Simulation summary

When TaSe<sub>4</sub> in Cccm is calculated with r2SCAN, from the optical spectrum, the Drude plasma frequency is 2.43 eV.
When Mg2AgAu in Fm-3m is calculated with r2SCAN, from the optical spectrum, the Drude plasma frequency is 8.35 eV.
When BaSrPt2P2 in P-3m1 (wavelength: 544, thickness: 10) is calculated with r2SCAN+rVV10, from the optical spectrum, the Drude plasma frequency is 4.82 eV.
When SeI2Br in Imm2 (wavelength: 633, thickness: 10) is calculated with r2SCAN, from the optical spectrum, the Drude plasma frequency is 2.74 eV.
We ran r2SCAN, from the optical spectrum on V5S4 in I4/m and found that its Drude plasma frequency is 2.84 eV.
We ran r2SCAN+rVV10, from the optical spectrum on PdSeCl in P4<sub>2</sub>/mmc (wavelength: 633, thickness: 10) and found that its Drude plasma frequency is 4.45 eV.
We ran r2SCAN, from the optical spectrum on AgO in Fm-3m (wavelength: 633, thickness: 10) and found that its Drude plasma frequency is 6.78 eV.
We ran PBEsol, from the optical spectrum on Pt<sub>2</sub>Mg<sub>2</sub>B in P4/mbm (wavelength: 633, thickness: 10) and found that its Drude plasma frequency is 5.44 eV.
We ran r2SCAN, from the optical spectrum on Li3Al2 in R-3m and found that its Drude plasma frequency is 5.47 eV.
When BaPdBi2 in Cmcm is calculated with r2SCAN+rVV10, from the optical spectrum, the Drude plasma frequency is 3.54 eV.
When NbBa<sub>2</sub>O<sub>4</sub> in I4/mmm is calculated with r2SCAN+rVV10, from the optical spectrum, the Drude plasma frequency is 2.81 eV.
We ran r2SCAN, from the optical spectrum on AlHgCa<sub>2</sub> in P4/mmm and found that its Drude plasma frequency is 5.12 eV.
When Sn<sub>2</sub>Sb<sub>12</sub>P<sub>7</sub> in P-3 is calculated with r2SCAN, from the optical spectrum, the Drude plasma frequency is 2.97 eV.
When AlY<sub>2</sub>Si<sub>2</sub> in Immm is calculated with r2SCAN, from the optical spectrum, the Drude plasma frequency is 4.06 eV.
When Th3HgC in Pm-3m (wavelength: 450, thickness: 10) is calculated with PBEsol, from the optical spectrum, the Drude plasma frequency is 4.74 eV.
We ran r2SCAN, from the optical spectrum on MgHg2Cd3Zn2 in Amm2 (wavelength: 450, thickness: 10) and found that its Drude plasma frequency is 7.39 eV.
We ran r2SCAN, from the optical spectrum on IrPd<sub>3</sub>K<sub>2</sub>Te<sub>4</sub> in P-4m2 (wavelength: 633, thickness: 10) and found that its Drude plasma frequency is 3.69 eV.
When InPdMg in F-43m is calculated with r2SCAN, from the optical spectrum, the Drude plasma frequency is 7.68 eV.
We ran r2SCAN, from the optical spectrum on AlTi4N3 in P63/mmc and found that its Drude plasma frequency is 1.68 eV.
When KCu2S2 in P-3m1 is calculated with r2SCAN+rVV10, from the optical spectrum, the Drude plasma frequency is 2.62 eV.
When InCaSe<sub>2</sub> in P4/nmm (wavelength: 633, thickness: 10) is calculated with PBEsol, from the optical spectrum, the Drude plasma frequency is 4.27 eV.
We ran r2SCAN, from the optical spectrum on BiRbO<sub>3</sub> in Pm-3m and found that its Drude plasma frequency is 2.51 eV.
When PbY2Th2O6 in I4/mmm is calculated with r2SCAN, from the optical spectrum, the Drude plasma frequency is 3.62 eV.
When AcLiSb<sub>2</sub>Se in P4/nmm (wavelength: 1064, thickness: 10) is calculated with PBEsol, from the optical spectrum, the Drude plasma frequency is 5.23 eV.